Simulation summary

Calculations on an ordered monolayer of the carboxylic acid C12H22O2 (R-COOH → RCOO* + ½ H2, R = undec-10-enyl) on bare Rh(111) surface (Γ = 4.02 molecules nm⁻², 1/cell) with rev-vdW-DF2 (remark: this kind of calculation missed its lab check; such changes were mostly too negative) yield a work function shift ΔΦ on coating of -1.16 eV.
With DD-r2SCAN, we obtain for W on Hf's site next to a vacancy of Hf in monoclinic HfO2 (space group P21/c) (net spin 0 μB at charge -2 and 1 μB at charge -3) a mass-weighted displacement ΔQ between charge states -2 and -3 of 1.91 amu^½ Å and a largest single-atom relaxation between charge states -2 and -3 of 0.16 Å.
Calculations on vacancy-assisted Hf migration in titanium carbosilicide (Ti3SiC2) (space group P6_3/mmc, no. 194) (replacing silicon, with a silicon-site vacancy as its partner) with optB86b-vdW on r2SCAN geometries (remark: not checked against measurements) yield a vacancy–solute binding energy, positive for attraction of -0.07 eV.
Calculations on the reaction Fe* + 3 F* + HCl(g) → Fe vacancy + FeF2Cl(g) + HF(g) at a top Fe atom (originally bonded to 5 F) on FeF3(01-12), fivefold site (A = 1.33 nm² per surface cell) with ωB97M-V//r2SCAN+rVV10 (remark: r2SCAN+rVV10 missed its lab check on which materials etch) yield an overall reaction energy per removed atom of 4.64 eV.
With DD-PBE0 on HSE06 geometries, we obtain for the S–N complex (S_Si–N_i) in diamond cubic elemental silicon (charge 0, spin 1/2, about Cs symmetry, nucleus: Si with 1 S at 2.30 Å and 3 Si at 2.34 to 2.35 Å, 3.9 Å from the atom with the most spin) (remark: the cell is far too small for this state) a net spin within the atom's Voronoi cell of 0.068 electrons.
With r2SCAN+rVV10, we obtain for the band of the symmetric N-H stretch of weakly hydrogen-bonded NH2 bonded to Hf and Si (one mode per cell) at the reacting site after the step N-H* + HfBr4 → N-HfBr3* + HBr on β-Si3N4(0001) with 6.0 NH2/nm² and 6.0 NH/nm² (A_cell = 1.5 nm²) (remark: such values missed their lab check in r2SCAN+rVV10; the product may have lower forms; rough for a hydrogen-bonded group) a ν_anh (Morse estimate) of 3262 cm-1.
With harmonic transition-state theory on r2SCAN+rVV10//rev-vdW-DF2, we obtain for the reaction Ru(tmm)(CO)3* → Ru(CH2C(CH)CH2)(CO)3* + H* on Ru(10-15) precovered with 11.8 H per nm² (1.69 nm² cell, tmm: trimethylenemethane) (remark: the same calculation in rev-vdW-DF2 missed its lab check on clean surfaces' barriers; a ligand is bound by another atom than usual; may be too fast, as any rise to the separated fragments isn't counted) a log10 k_fwd (s⁻¹) at 200 °C of 2.1, a log10 k_fwd (s⁻¹) at 300 °C of 4.0 and a log10 k_fwd (s⁻¹) at 400 °C of 5.3.
Calculations on the F–Ti complex (F_O–Ti_Hf) in ordered Hf0.5Zr0.5O2 (space group Pc, no. 7) (polar orthorhombic phase, Hf and Zr in alternate (001) planes, charge 0, spin 1/2, on the O site with 2 Hf and 1 Zr at a mean 2.11 Å, about C1 symmetry, nucleus: Zr with 7 O at 2.04 to 2.25 Å, 3.35 Å from the atom with the most spin) with HSE06 hybrid DFT (remark: hardly checked against measurements for such a metal; the isotropic part is numerically unsure by about 3 MHz; the isotropic part lacks core polarization) yield a ⁹¹Zr hyperfine interaction tensor eigenvalue closest to zero of -6.23 MHz, a ⁹¹Zr principal hyperfine coupling constant of intermediate magnitude of -6.95 MHz and a ⁹¹Zr principal hyperfine coupling constant of largest magnitude of -7.27 MHz.
With HSE06 hybrid DFT, we obtain for substitutional Ge on the Zn site (Ge_Zn) in ordered ZnSe0.25S0.75 (space group P-43m, no. 215) (atomically ordered alloy) (remark: a further charge may be stable) a highest stable defect charge state of 2 e and a q_min (lowest stable charge state) of 0.00 e.
Calculations on an O atom (bonded to 4 Zn; 3.21 Å from the defect) at an O vacancy (charge 0; the missing O was bonded to 2 In and 2 Zn; nearest metals Zn at 1.8 Å, In at 2.2 Å, In at 2.2 Å, Zn at 2.4 Å and Zn at 3.1 Å) in indium zinc oxide (amorphous, 1 In per 3 Zn) with LAK on r2SCAN geometries (remark: such values missed their lab check; a learned potential made the glass; it may ionize in a larger cell) yield a ¹⁷O quadrupole coupling C_Q (eQV_zz/h) of 2.18 MHz.
Calculations on a Ga atom (bonded to 3 N at 1.99 to 2.00 Å; 0.0 Å from the defect's centre; 0.7 Å into the GaN from the interface at the Ga face (0001) of GaN) at a Ga dangling bond (backed by three N) (charge 0; spin moment 1 μB; 0.7 Å into the GaN from the interface at the Ga face (0001) of GaN) in a stack of HfO2-on-GaN heterostructure with (0001) substrate orientation with HSE06 ΔSCF (remark: atoms' shifts narrowly missed their lab check; one small model of the interface; the mean of any spin-split line) yield a XPS binding-energy shift of Ga 2p from the same atom's defect-free value of 0.01 eV.
Calculations on an O atom (bonded to 2 Si at 1.66 to 1.85 Å and 1 Ga at 1.93 Å; 4.0 Å from the defect's centre; 0.5 Å into the amorphous SiO2 from the interface) at an O vacancy (charge +2; 1.4 Å into the amorphous SiO2 from the interface) in a stack of SiO2 on GaN(1-100) with HSE06 hybrid DFT (remark: one small model of the interface) yield a ground-state IAO charge of O of -0.82 e.